Calculations on BiClO2Sn [I4mm, tetragonal] with rev-vdW-DF2 (remark: without LO-TO splitting) yield a top optical phonon of 425 cm⁻¹.
Calculations on ZrCu3S4 [I-42m] with PET-MAD-S 1.6 (machine-learned potential) yield a volume of 19.1 Å³ per atom.
With r²SCAN+D3(BJ)-ATM, we obtain for CsO8S2Sc [P-3m1, trigonal] (remark: doubtful) a hole mass (harmonic mean over directions) of 3.822 m_e.
Calculations on SrNi2As2 [I4/mmm] with PET-OMat-S (machine-learned potential) yield a volume of 17.9 Å³ per atom.